r2SCAN molecular dynamics predicts that a knocked-on oxygen atom in HfO2 (monoclinic baddeleyite structure, axes a < b < c, β = 99°, bonded to 4 Hf, 192-atom cell at 0 K, kicked along [1 0.58 -0.25], 31° from pointing at a bonded neighbour, on a line that passes 1.0 Å from the O atom 2.8 Å ahead, one trajectory after a recoil of 35.7 eV) has a time of maximum potential energy of 43.6 fs, a recoil atom displacement at peak potential energy of 4.49 Å, a closest approach between any two hafnium atoms in the cell of 2.85 Å, a d_min(Hf–O) reached in the cell of 1.41 Å and a closest approach between any two oxygen atoms in the cell of 1.40 Å.
r2SCAN molecular dynamics gives a knocked-on arsenic atom in InGaAs2 (CuAu-ordered zinc blende structure, bonded to 2 Ga and 2 In, 144-atom cell at 0 K, kicked about 3° off [1-1-1], 66° from pointing at a bonded neighbour, on a line that passes 2.3 Å from the As atom 3.7 Å ahead, one trajectory after a recoil of 10.9 eV) a time of maximum potential energy of 165.7 fs, a recoil atom displacement at peak potential energy of 4.35 Å, a closest approach between any two arsenic atoms in the cell of 2.13 Å, a d_min(As–Ga) reached in the cell of 2.29 Å, a d_min(As–In) reached in the cell of 2.42 Å and a closest approach between any two gallium atoms in the cell of 3.64 Å.
r2SCAN molecular dynamics gives a knocked-on fluorine atom in AlF3 (α-AlF3 structure, bonded to 2 Al, 176-atom cell at 0 K, kicked about 3° off [11-20], 39° from pointing at a bonded neighbour, on a line that passes 0.2 Å from the F atom 4.8 Å ahead, one trajectory after a recoil of 22.6 eV) a time of maximum potential energy of 54.6 fs, a recoil atom displacement at peak potential energy of 2.94 Å, a closest approach between any two aluminum atoms in the cell of 3.06 Å, a d_min(Al–F) reached in the cell of 1.33 Å and a closest approach between any two fluorine atoms in the cell of 1.53 Å.